Simulation summary

Task: estimate the HSE06 on r2SCAN+rVV10 geometries result for HfO₂ in the antipolar Pbca phase with Mg substituting on 3.12% of cation sites and O-site vacancies on 1.56% (compensating) plus 1.56% (uncompensated) of O sites (σ = 0, single SQS configuration, Hf₃₁MgO₆₂) (remark: not checked against measurements).
Answer: calculated energy band gap (counting any defect levels) 2.66 eV

Task: estimate the HSE06 on r2SCAN+rVV10 geometries result for polar orthorhombic (Pca21) HfO₂ with Y on 3.12% of the cation sites and P on 3.12% of the cation sites (zero stress, single Hf₃₀YPO₆₄ SQS, lowest-energy unconstrained switching path found, 32 f.u. reversed).
Answer: calculated energy band gap (at the transition state) 5.54 eV

Task: estimate the HSE06 on r2SCAN+rVV10 geometries result for a 4-layer stack of GaSe in AbbA BaaB AccA CaaC stacking (sites lettered from the bottom, anions in capitals) (remark: not checked against measurements).
Answer: calculated energy band gap 2.13 eV

Q: What does HSE06 on r2SCAN+rVV10 geometries give for Zn/Si co-substituted GaN in the layered hexagonal phase, kept flat, with cation-site fractions of 8.33% and 8.33%, respectively (pinned to the wurtzite polymorph's (0001) surface mesh, biaxial in-plane strain of +2%, cation disorder from a single Ga₄₀Zn₄Si₄N₄₈ SQS) (remark: this method missed its lab check)?
A: The calculated energy band gap (counting any defect levels) is 2.82 eV.

Q: What does DFT-PBEsol give for polar orthorhombic (Pca21) ZrO₂ with La on 6.25% of the cation sites and Ta on 6.25% of the cation sites (in-plane lattice fixed to the polar phase's (001) plane at 0% biaxial strain, most stable orientation of this phase, one Zr₂₈La₂Ta₂O₆₄ special quasirandom structure) (remark: not checked against measurements)?
A: The calculated energy band gap (counting any defect levels) is 3.60 eV.

Task: estimate the HSE06 on r2SCAN+rVV10 geometries result for zinc-blende-type Zn₀.₆₇Mg₀.₃₃O alloyed with Zr, with cation-site fractions of 4.17% Zr and 4.17% compensating vacancies (σ = 0, single SQS configuration, Zn₂₈Mg₁₆Zr₂O₄₈) (remark: this method missed its lab check).
Answer: calculated energy band gap (counting any defect levels) 2.89 eV

Task: estimate the HSE06 on r2SCAN+rVV10 geometries result for a perovskite SrTiO₃/CaTiO₃ (110) superlattice (3 and 1 cation planes in turn, stress-free, space group Pnc2) (remark: not checked against measurements).
Answer: calculated energy band gap 3.65 eV

Q: What does DFT (LDA) give for tetragonal (P42/nmc) ZrO₂:Y with Y at a cation-site fraction of 12.5% and compensating V_O at an O-site fraction of 3.12% (in-plane lattice fixed to the polar phase's (001) plane at -2% biaxial strain, most stable orientation of this phase, one Zr₂₈Y₄O₆₂ special quasirandom structure) (remark: not checked against measurements)?
A: The calculated energy band gap (counting any defect levels) is 3.83 eV.

Q: What does hybrid DFT (HSE06) give for polar orthorhombic (Pca21) Hf₀.₅Zr₀.₅O₂ with Sc on 9.38% of the cation sites and P on 9.38% of the cation sites (σ = 0, single SQS configuration, Hf₁₃Zr₁₃Sc₃P₃O₆₄) (remark: not checked against measurements)?
A: The calculated energy band gap (counting any defect levels) is 5.45 eV.

Q: What does HSE06 on r2SCAN+rVV10 geometries give for Zn-doped anatase TiO₂ (1 Zn substituting for Ti and 1 interstitial Zn per 16 formula units) (stress-free orthorhombic cell (Pmm2), most stable ordering examined) (remark: not checked against measurements; functionals give different space groups)?
A: The calculated energy band gap is 3.50 eV.

Task: estimate the HSE06 on r2SCAN+rVV10 geometries result for calcium-doped wurtzite ZnS (33.3% of cation sites) (fully relaxed, one Zn₃₂Ca₁₆S₄₈ SQS, uniform switching through the layered hexagonal (P6_3/mmc) structure).
Answer: calculated energy band gap (at the transition state) 2.94 eV

Q: What does HSE06 on r2SCAN+rVV10 geometries give for polar Pca2₁ Hf₀.₅Zr₀.₅O₂ containing Zn on 3.12% of cation sites together with compensating O-site vacancies on 1.56% of O sites (ε = -2% (biaxial), (001) film, Zr₁₆Hf₁₅ZnO₆₃ SQS supercell, uniform P reversal, oxygen moving across the cation planes via a Pbcm structure)?
A: The calculated energy band gap (at the transition state) is 4.98 eV.

Task: estimate the HSE06 on r2SCAN+rVV10 geometries result for antipolar orthorhombic (Pbca) ZrO₂ co-doped with 3.12 cat.% Ca and 6.25 cat.% Nb (σ = 0, single SQS configuration, Zr₂₉Nb₂CaO₆₄) (remark: not checked against measurements).
Answer: calculated energy band gap (counting any defect levels) 4.70 eV

Q: What does DFT-PBEsol give for P21/c HfO₂ co-doped with 6.25% Al on the cation sublattice and 3.12% H on the anion sublattice (σ = 0, single SQS configuration, Hf₃₀Al₂O₆₂H₂) (remark: not checked against measurements)?
A: The calculated energy band gap (counting any defect levels) is 3.82 eV.

Q: What does HSE06 on r2SCAN+rVV10 geometries give for P21/c ZrO₂ with 6.25% of the cations replaced by Ba and 12.5% by Nb (σ = 0, single SQS configuration, Zr₂₆Nb₄Ba₂O₆₄) (remark: not checked against measurements)?
A: The calculated energy band gap (counting any defect levels) is 4.20 eV.

Q: What does HSE06 on r2SCAN+rVV10 geometries give for (Y, Mo) co-doped anatase TiO₂ (2 Y_Ti + 1 Mo_Ti in 16 f.u.) (most favorable arrangement found, P1 symmetry, no external stress) (remark: not checked against measurements)?
A: The calculated energy band gap is 3.44 eV.